Task: estimate the HSE result for a neutral beryllium monovacancy (V_Be) in BeSiP2 (space group No. 160) (supercell of 52 atoms) (remark: doubtful).
Answer: total magnetization of the cell 2 μB

Task: estimate the GGA-PBE result for a neutral chlorine monovacancy (V_Cl) (2-fold site) in zirconium tetrachloride (space group No. 13) (supercell of 30 atoms).
Answer: total magnetization of the cell 1 μB and largest local spin magnetic moment μ_spin 0.316 μB

Task: estimate the GGA-PBEsol result for a neutral Mg vacancy in MgGa2GeN4 (space group I-4) (32-atom cell).
Answer: total magnetization of the cell 2 μB and largest local spin magnetic moment μ_spin 0.347 μB

Q: What does GGA-PBEsol give for a manganese dopant on a tin site (Mn_Sn) in ordered Ge0.75Sn0.25 (space group No. 164) (sublattice concentration 1/8) (remark: doubtful: the moment doesn't fit the electron count, so bands are partly filled on this k-mesh)?
A: The total magnetization of the cell is 4.107 μB and the largest local spin magnetic moment μ_spin is 3.405 μB.

Q: What does PBE+D3(BJ) give for a copper dopant on a beryllium site (Cu_Be) in beryllium iodide (space group No. 15) (sublattice concentration 1/10)?
A: The total magnetization of the cell is 1 μB and the largest local spin magnetic moment μ_spin is 0.295 μB.

Q: What does MS2 give for a neutral Ge vacancy in HfGeO4 (space group Cmmm) (24-atom cell)?
A: The total magnetization of the cell is 4 μB and the largest local spin magnetic moment μ_spin is 0.875 μB.

Task: estimate the PBE+D3(BJ) result for a neutral selenium interstitial (Se_i) in 2H-tungsten diselenide (space group No. 194) (+2.4% biaxial strain in the (0001) plane, 24-atom supercell) (remark: doubtful: the moment doesn't fit the electron count, so bands are partly filled on this k-mesh).
Answer: total magnetization of the cell 0.798 μB and largest local spin magnetic moment μ_spin 0.248 μB

Q: What does DFT-LDA give for a neutral As interstitial in Ga2AsSb (space group P3m1) (36-atom cell) (remark: doubtful)?
A: The total magnetization of the cell is 0.001 μB and the largest local spin magnetic moment μ_spin is 0.000 μB.

Task: estimate the r²SCAN result for a nitrogen dopant on an oxygen site (N_O) (6-fold site) in Sr2ZrTiO6 (space group No. 87) (N doping level: 16.7%).
Answer: total magnetization of the cell 1 μB and largest local spin magnetic moment μ_spin 0.554 μB

Q: What does r²SCAN give for a neutral arsenic monovacancy (V_As) (site 4 of 4) in Ga5AlAs6 (space group No. 146) (supercell of 48 atoms) (remark: doubtful)?
A: The total magnetization of the cell is 0.250 μB and the largest local spin magnetic moment μ_spin is 0.019 μB.

Task: estimate the r²SCAN result for a germanium dopant on an arsenic site (Ge_As) (site 2 of 3) in InAlPAs (space group No. 6) (sublattice concentration 1/6) (remark: doubtful).
Answer: total magnetization of the cell 0.407 μB and largest local spin magnetic moment μ_spin 0.074 μB

Task: estimate the GGA-PBEsol result for a neutral oxygen monovacancy (V_O) in siderite (iron carbonate) (supercell of 30 atoms).
Answer: total magnetization of the cell 24 μB and largest local spin magnetic moment μ_spin 3.460 μB

Q: What does GGA-PBE give for a germanium dopant on an arsenic site (Ge_As) in indium arsenide (sublattice concentration 1/16) (remark: doubtful)?
A: The total magnetization of the cell is 0.447 μB and the largest local spin magnetic moment μ_spin is 0.040 μB.

Task: estimate the GGA-PBEsol result for N substituting for O (site 3 of 4) in MgZn3O4 (space group Pm) (6.25% N).
Answer: total magnetization of the cell 1 μB and largest local spin magnetic moment μ_spin 0.345 μB

Task: estimate the r2SCAN+D3(BJ)-ATM result for an indium dopant on a tin site (In_Sn) in tin(IV) fluoride (space group No. 139) (sublattice concentration 1/5).
Answer: total magnetization of the cell 1 μB and largest local spin magnetic moment μ_spin 0.289 μB

Q: What does GGA-PBEsol give for a phosphorus dopant on a sulfur site (P_S) in tin disulfide (space group No. 141) (sublattice concentration 1/16)?
A: The total magnetization of the cell is 0.997 μB and the largest local spin magnetic moment μ_spin is 0.245 μB.

Q: What does GGA-PBE give for an antimony dopant on a germanium site (Sb_Ge) in ordered Ge0.5Si2.5N4 (space group No. 166) (sublattice concentration 1/4) (remark: doubtful)?
A: The total magnetization of the cell is 0.314 μB and the largest local spin magnetic moment μ_spin is 0.037 μB.

Q: What does PW91 give for a phosphorus dopant on a sulfur site (P_S) (site 1 of 2) in SrLa2S2Se2 (space group No. 9) (P doping level: 25%) (remark: doubtful)?
A: The total magnetization of the cell is 0.500 μB and the largest local spin magnetic moment μ_spin is 0.093 μB.

Task: estimate the PBEsol+D3 result for a neutral Sn vacancy in SnSi5C6 (space group P3m1) (48-atom cell) (remark: doubtful: the moment doesn't fit the electron count, so bands are partly filled on this k-mesh).
Answer: total magnetization of the cell 1.079 μB and largest local spin magnetic moment μ_spin 0.220 μB

Task: estimate the r²SCAN result for a neutral Zn vacancy (site 1 of 2) in Mg2CdZn2O5 (space group Cm) (30-atom cell).
Answer: total magnetization of the cell 2 μB and largest local spin magnetic moment μ_spin 0.369 μB

Q: What does HSE give for Zn substituting for Al (site 3 of 4) in Al4TeSeS2 (space group P3m1) (1 in 16) (remark: doubtful)?
A: The total magnetization of the cell is 0.000 μB and the largest local spin magnetic moment μ_spin is 0.000 μB.

Q: What does DFT-LDA give for Ag substituting for Si (site 1 of 2) in SiO2 (space group I-4m2) (10% Ag)?
A: The total magnetization of the cell is 1 μB and the largest local spin magnetic moment μ_spin is 0.169 μB.

Task: estimate the DFT-LDA result for a nitrogen dopant on an oxygen site (N_O) (next to 2 Si and 1 Sn) in ordered Sn0.25Si0.75O2 (space group No. 65) (N doping level: 3.12%).
Answer: total magnetization of the cell 1 μB

Task: estimate the GGA-PBE result for a neutral Sr vacancy (6-fold site) in Sr2SnS4 (space group Ama2) (28-atom cell).
Answer: total magnetization of the cell 2 μB and largest local spin magnetic moment μ_spin 0.280 μB

Q: What does r2SCAN+D3(BJ) give for Ba substituting for Y in Y2Si2O7 (space group P21/m) (1 in 8)?
A: The total magnetization of the cell is 1 μB and the largest local spin magnetic moment μ_spin is 0.341 μB.

Task: estimate the GGA-PBE result for a bismuth dopant on a silicon site (Bi_Si) (site 1 of 3) in SnGe2Si3N8 (space group No. 6) (sublattice concentration 1/6) (remark: doubtful).
Answer: total magnetization of the cell 0.500 μB and largest local spin magnetic moment μ_spin 0.083 μB

Task: estimate the r2SCAN+D3(BJ) result for an arsenic dopant on a tellurium site (As_Te) (site 1 of 4) in ordered In0.25Ga0.75Te (space group No. 156) (As doping level: 25%) (remark: doubtful).
Answer: total magnetization of the cell 0.148 μB and largest local spin magnetic moment μ_spin 0.035 μB

Task: estimate the DFT-LDA result for a silicon dopant on a phosphorus site (Si_P) (next to 4 Ga) in ordered Ga0.75Al0.25P (space group No. 115) (sublattice concentration 1/16) (remark: doubtful).
Answer: total magnetization of the cell 0.228 μB and largest local spin magnetic moment μ_spin 0.033 μB

Task: estimate the PBE+D3 result for a neutral zinc monovacancy (V_Zn) (site 1 of 2) in MgZn2O3 (space group No. 186) (supercell of 36 atoms).
Answer: total magnetization of the cell 1.995 μB and largest local spin magnetic moment μ_spin 0.385 μB

Q: What does DFT-LDA give for a neutral C vacancy in 3C-SiC (space group F-43m) (54-atom cell)?
A: The total magnetization of the cell is 0.004 μB and the largest local spin magnetic moment μ_spin is 0.000 μB.

Q: What does PBEsol+U give for a chromium dopant on a manganese site (Cr_Mn) (site 2 of 2) in MnZnSe2 (space group No. 160) (Cr doping level: 12.5%)?
A: The total magnetization of the cell is 39 μB and the largest local spin magnetic moment μ_spin is 4.553 μB.

Task: estimate the GGA-PBE result for Hg substituting for Sc (site 2 of 3) in InSc3Al2N6 (space group P3m1) (1 in 9).
Answer: total magnetization of the cell 1.004 μB and largest local spin magnetic moment μ_spin 0.103 μB